Simulation summary

Ti2CN (Pmm2, orthorhombic), uniaxially strained by +0.8% along [010]
functional: r2SCAN
near-Fermi-level density of states (DOS, window half-width ≈ 0.2 eV): 0.635 states/eV per atom
mean carrier speed at the Fermi energy: 2.517 10⁵ m/s
energy relative to the unstrained structure: 0.786 meV/atom
axial stress under uniaxial loading (tensile positive): 3.265 GPa

Mg-Pd-Zn compound Mg2PdZn (P4/mmm, tetragonal), uniaxially strained by +0.5% along [001]
functional: PBE
near-Fermi-level density of states (DOS, window half-width ≈ 0.2 eV): 0.314 states/eV per atom
energy relative to the unstrained structure: 0.099 meV/atom
axial stress under uniaxial loading (tensile positive): 0.299 GPa

strontium titanium niobium oxide Sr2TiNbO6 (P4/mmm, tetragonal)
functional: PBEsol
near-Fermi-level density of states (DOS, window half-width ≈ 0.2 eV): 0.208 states/eV per atom
shear modulus (VRH average): 103.8 GPa
Hill-averaged Young's modulus: 262.2 GPa
single-crystal elastic constant C11: 316.5 GPa
single-crystal elastic constant C12: 140.4 GPa
single-crystal elastic constant C13: 96.21 GPa

ordered Ba0.5Sr0.5RuO3 (Amm2, orthorhombic)
functional: PBEsol
near-Fermi-level density of states (DOS, window half-width ≈ 0.2 eV): 0.655 states/eV per atom

B2 AuY (Pm-3m, cubic)
functional: r2SCAN
near-Fermi-level density of states (DOS, window half-width ≈ 0.2 eV): 0.531 states/eV per atom
mean carrier speed at the Fermi energy: 6.774 10⁵ m/s
shear modulus (VRH average): 35.87 GPa
Hill-averaged Young's modulus: 95.47 GPa
single-crystal elastic constant C11: 142.9 GPa
single-crystal elastic constant C12: 69.52 GPa

Ta-Mo compound TaMo5 (Cmmm, orthorhombic)
functional: vdW-DF-cx
remark: doubtful: the average over energy may be far from the value at the Fermi level itself, and can even change the other way
near-Fermi-level density of states (DOS, window half-width ≈ 0.2 eV): 0.539 states/eV per atom

GaInNSb (P3m1, trigonal), biaxially strained by -0.5% in the (0001) plane
functional: r2SCAN
near-Fermi-level density of states (DOS, window half-width ≈ 0.2 eV): 0.194 states/eV per atom

EuTiO3 (europium titanate) (Pm-3m, cubic)
functional: PBEsol
remark: doubtful
near-Fermi-level density of states (DOS, window half-width ≈ 0.2 eV): 0.747 states/eV per atom
spin polarization near the Fermi level: 74.00 %

tin zirconium tungsten selenide SnZrWSe6 (P3m1, trigonal)
functional: LDA
near-Fermi-level density of states (DOS, window half-width ≈ 0.2 eV): 0.243 states/eV per atom

palladium copper germanide Pd3Cu3Ge2 (R-3m, rhombohedral), under an applied pressure of 4 GPa
functional: PBE
near-Fermi-level density of states (DOS, window half-width ≈ 0.2 eV): 0.399 states/eV per atom

GaBi (P4/mmm), on the lattice of GaSb
functional: PBE
near-Fermi-level density of states (DOS, window half-width ≈ 0.2 eV): 0.466 states/eV per atom
mean carrier speed at the Fermi energy: 10.46 10⁵ m/s

Ni-Au-Cu-Sn compound Ni4AuCuSn2 (R-3m, rhombohedral), (10-10) biaxial strain, ε∥ = -3.6%, ε⊥ = 0
functional: PBE
near-Fermi-level density of states (DOS, window half-width ≈ 0.2 eV): 0.485 states/eV per atom
energy relative to the unstrained structure: 43.36 meV/atom
mean in-plane stress σ∥ (positive = tensile): -14.93 GPa